trigonal Mg2SnS3 (10-10) [P-3m1, no. 164], 16.4 Å film by WC -> EA 2.91 eV
rhombohedral Fe3Ni2 (0001) [R-3m, no. 166], 8.1 Å film by DFT-PBEsol -> specific surface energy 2.60 J/m²
cubic NbCoPb [F-43m, no. 216] by DFT-PBEsol (remark: doubtful) -> hole effective mass (harmonic mean over directions) 1.265 m_0
ScNi2 [Fd-3m], Cu substituting for Ni, 1 in 16 by DFT-r2SCAN -> average DOS within approximately ±0.4 eV of the Fermi level 0.728 states/eV per atom
orthorhombic thallium iodide, isolated sheet, 3 layers by HSE06@PBE -> calculated band gap 2.74 eV [experiment: bulk TlI (Cmcm): band gap 2.8 eV]
trigonal CrPtTe4 (10-10) [P-3m1, no. 164], 10.3 Å film by DFT-PBEsol -> average DOS within approximately ±0.2 eV of the Fermi level 0.553 states/eV per atom, spin polarization around the Fermi energy 21.16 %, highest spin moment of any atom 2.748 Bohr magnetons
PbGePBr [Pmn21], sheet, 2 layers by DFT-HSE06 -> calculated band gap 1.06 eV
monoclinic Zn3SSeTe (010) [Cm, no. 8], 6.1 Å film by PBE+D3(BJ) -> EA 3.63 eV
orthorhombic TaW (010) [Cmmm, no. 65], 6.9 Å film by EAM (force field) -> specific surface energy 2.26 J/m²
RuNiSi4 [C2/m] by PET-OMat-S (machine-learned potential) -> lowest zone-center optical phonon frequency (negative if imaginary) 99.10 cm⁻¹
orthorhombic Mn3Pd2Au (010) [Cmmm, no. 65], 6.0 Å film by MACE-MPA-0 (machine-learned potential) -> specific surface energy 1.37 J/m²
BiSbS3 [Cm], sheet, 2 layers by PBE+D3(BJ) -> cleavage energy 0.35 J/m²
CoNiGeSi [Pmc21], (010) surface, 5.8 Å film by DFT-PBEsol -> specific surface energy 2.27 J/m²
hexagonal InGa3N4 [P63mc, no. 186], Ga_i⁰ defect, 48-atom cell, from the pure elements by DFT-PBE (remark: doubtful: it includes the strain energy of another functional's geometry) -> ΔEf 7.43 eV
YAuPb, thin film exposing the (110) face, about 10 Å thick by DFT-PBEsol (remark: doubtful) -> work function φ 3.78 eV
theta-alumina, Va_O⁰ defect (site 3 of 3), 30-atom cell by HSE06@PBE -> calculated max. energy gap near EF 4.413 eV, calculated HOMO-LUMO energy gap ΔEHL 4.413 eV [experiment: undoped Al2O3 (θ, C2/m): band gap 7.4 eV]
Ge3Si2C [P3m1], (11-20) surface, 5.6 Å film by DFT-PBEsol -> calculated band gap 0.00 eV
cubic In4Sb3As [P-43m, no. 215], Cu_i⁰ defect, 32-atom cell, from the pure elements by DFT-PBE (remark: doubtful: it includes the strain energy of another functional's geometry) -> ΔEf 1.61 eV
tetragonal Ba3Zr2O7 [I4/mmm, no. 139], Va_Zr⁰ defect, 24-atom cell, from the pure elements by DFT-PBE -> ΔEf 15.61 eV
rhombohedral TiNiSi4 [R-3m, no. 166], Va_Ni⁰ defect, 24-atom cell, from the pure elements by SCAN (remark: doubtful: it includes the strain energy of another functional's geometry) -> ΔEf 2.18 eV
WAlN2 [P3m1], (11-20) surface, 6.0 Å film by vdW-DF-C09 -> calculated Eg (direct) 0.403 eV
Ta6S6AsSe5 [Cm], close pair by PBE+D3(BJ) -> average DOS within approximately ±0.4 eV of the Fermi level 0.622 states/eV per atom, E_int of the pair (< 0 for attraction) -0.465 eV
cubic bismuth chloride [Pm-3m, no. 221] by DFT-r2SCAN -> lattice parameter a 5.394 Å, theoretical density 3.337 g/cm^3, average nearest-neighbor distance ⟨dNN⟩ 2.697 Å, average distance from Cl to its 2 nearest neighbors 2.697 Å [experiment: BiCl3 (Pna21): density 4.75 g/cm³ (printed as specific gravity)]
tetragonal K2BrCl [P4/mmm, no. 123] by PET-MAD-S 1.6 (machine-learned potential) -> V/N 33.7 Å^3/atom